Simulation summary

Q: What does r2SCAN+rVV10 give for a single Au adatom on Cu(100) (remark: this method missed its lab check on metal adatoms)?
A: The adsorption energy referenced to the isolated gas-phase atom (negative if bound) is -3.777 eV.

Q: What does DFT-PBEsol give for a single Mo adatom on Mo(110) with 25% of the surface-layer atoms replaced by Au (remark: the same calculation in r2SCAN+rVV10 missed its lab check on metal adatoms; the adatom is metastable, as it's lower once it enters or rearranges the surface; the added element's arrangement is assumed)?
A: The adsorption energy referenced to the isolated gas-phase atom (negative if bound) is -5.948 eV.

Task: estimate the r2SCAN+rVV10 result for an individual Ru adatom on a one-atom-thick Ag overlayer lattice-matched to its Ru(0001) substrate (remark: this method missed its lab check on metal adatoms; the added element's arrangement is assumed).
Answer: adsorption energy referenced to the isolated gas-phase atom (negative if bound) -2.762 eV

Task: estimate the r2SCAN+rVV10 result for an isolated Mo adatom on Ir(111) (remark: this method missed its lab check on metal adatoms).
Answer: adsorption energy referenced to the isolated gas-phase atom (negative if bound) -4.831 eV

Task: estimate the rev-vdW-DF2 result for a single Fe adatom on Si(111), with one H on each top Si atom (remark: the same calculation in r2SCAN+rVV10 missed its lab check on metal adatoms; the adatom is metastable, as it's lower once it enters or rearranges the surface; it lies within the top layers, so is no ordinary adatom).
Answer: adsorption energy referenced to the isolated gas-phase atom (negative if bound) -2.795 eV

Task: estimate the r2SCAN+rVV10 result for a single N adatom on Co(0001) (remark: not checked against measurements).
Answer: adsorption energy referenced to the isolated gas-phase atom (negative if bound) -5.027 eV

Task: estimate the DFT-PBEsol result for Cu/Rh(111) (single Cu adatom, 0.25 ML Cl) (remark: the same calculation in r2SCAN+rVV10 missed its lab check on metal adatoms; the adatom is metastable, as it's lower once it enters or rearranges the surface; the added element's arrangement is assumed).
Answer: adsorption energy referenced to the isolated gas-phase atom (negative if bound) -3.216 eV

Q: What does DFT-PBEsol give for a single Mn adatom on Ta(110) (remark: the same calculation in r2SCAN+rVV10 missed its lab check on metal adatoms)?
A: The adsorption energy referenced to the isolated gas-phase atom (negative if bound) is -3.849 eV.

Task: estimate the r2SCAN+rVV10 result for a single Cu adatom on W(110) with Sb in a quarter of its top layer (remark: this method missed its lab check on metal adatoms; the added element's arrangement is assumed).
Answer: adsorption energy referenced to the isolated gas-phase atom (negative if bound) -3.418 eV

Task: estimate the DFT-PBEsol result for a single Al adatom on 1L-MoS2 (remark: the same calculation in r2SCAN+rVV10 missed its lab check on metal adatoms).
Answer: adsorption energy referenced to the isolated gas-phase atom (negative if bound) -1.668 eV

Task: estimate the RPBE result for an isolated Si adatom on Ti(0001) (remark: not checked against measurements).
Answer: adsorption energy referenced to the isolated gas-phase atom (negative if bound) -4.699 eV

Q: What does RPBE give for a single Al adatom on bare cubic TaN(100), distorted (remark: the same calculation in r2SCAN+rVV10 missed its lab check on metal adatoms; a soft, vacancy-free slab, unlike the real crystal)?
A: The adsorption energy referenced to the isolated gas-phase atom (negative if bound) is -2.616 eV.